Simulation summary

Crystal  Symmetry  Method  Result  measured
hexagonal Ga₃MnY₂  No. 194  PET-OMat-S (machine-learned potential)  C44 45.46 GPa; isotropic Poisson ratio (VRH) 0.232  -
tetragonal MoTa₂  No. 129  EAM (force field)  C44 94.27 GPa; isotropic Poisson ratio (VRH) 0.331; longitudinal sound velocity v_l (polycrystalline) 4.639 km/s; polycrystalline transverse sound velocity 2.331 km/s; θ_D^el 302.2 K  -
hexagonal Al₃NiCa₃Si₂  No. 189  PET-OMat-S (machine-learned potential)  C44 71.50 GPa; isotropic Poisson ratio (VRH) 0.178; longitudinal sound velocity v_l (polycrystalline) 6.960 km/s; polycrystalline transverse sound velocity 4.355 km/s; θ_D^el 529.1 K  -
ZrNb2CN2  P-3m1  PET-OMat-S (machine-learned potential)  C44 149.3 GPa; isotropic Poisson ratio (VRH) 0.292; longitudinal sound velocity v_l (polycrystalline) 7.298 km/s; polycrystalline transverse sound velocity 3.956 km/s; θ_D^el 581.1 K  -
tetragonal NiRu₄Y₅  No. 123  MACE-MPA-0 (machine-learned potential)  C44 38.98 GPa; isotropic Poisson ratio (VRH) 0.277; longitudinal sound velocity v_l (polycrystalline) 4.624 km/s; polycrystalline transverse sound velocity 2.568 km/s; θ_D^el 314.1 K  -
AlB2-type TaB2  P6/mmm  MACE-MPA-0 (machine-learned potential)  C44 287.4 GPa; isotropic Poisson ratio (VRH) 0.147; longitudinal sound velocity v_l (polycrystalline) 6.641 km/s; polycrystalline transverse sound velocity 4.271 km/s; θ_D^el 665.8 K  Debye temperature 452 K (calorimetric, low-temperature heat capacity)
rhombohedral ordered In₀.₂₅Al₀.₇₅P₀.₇₅Sb₀.₂₅  No. 160  PET-OMAD-S (machine-learned potential)  C44 28.56 GPa; isotropic Poisson ratio (VRH) 0.299; Vickers hardness H_V from an empirical formula 4.771 GPa; longitudinal sound velocity v_l (polycrystalline) 5.526 km/s; polycrystalline transverse sound velocity 2.959 km/s; θ_D^el 343.0 K  -
hexagonal Ga₄BaO₇  No. 176  DFT-HSE06  C44 64.39 GPa; isotropic Poisson ratio (VRH) 0.295; longitudinal sound velocity v_l (polycrystalline) 6.513 km/s; polycrystalline transverse sound velocity 3.510 km/s; θ_D^el 499.1 K  -
Cs2CuBrCl6  I4/mmm  PET-OMAD-S (machine-learned potential)  C44 3.60 GPa; isotropic Poisson ratio (VRH) 0.306; longitudinal sound velocity v_l (polycrystalline) 2.582 km/s; polycrystalline transverse sound velocity 1.364 km/s; θ_D^el 147.2 K  -
Heusler InPd₂Ti  -  DFT-PBEsol  C44 70.37 GPa; isotropic Poisson ratio (VRH) 0.411  -
Mg9InGa2  P4/mmm  PET-MAD-S 1.6 (machine-learned potential)  C44 29.76 GPa; isotropic Poisson ratio (VRH) 0.243  -
tetragonal Ir₂HfSc  No. 139  PET-OMAD-S (machine-learned potential)  C44 89.40 GPa; isotropic Poisson ratio (VRH) 0.333; longitudinal sound velocity v_l (polycrystalline) 4.310 km/s; polycrystalline transverse sound velocity 2.157 km/s; θ_D^el 281.9 K  -